At the r²SCAN+rVV10 level, an isolated Mo adatom on strained Cu(111) (in-plane ε_xx = ε_yy = −1.5%) shows a minimum adatom–Cu distance in the ground-state adsorption geometry of 2.57 Å, a height above the topmost atom of the clean surface at the most stable adsorption site of 2.10 Å, a Bader charge at the lowest-energy site of 0.42 e, a size of the adatom's Hirshfeld spin moment at its lowest-energy binding site of 4.27 μ_B and an energy of the hcp hollow relative to the fcc hollow of 0.013 eV.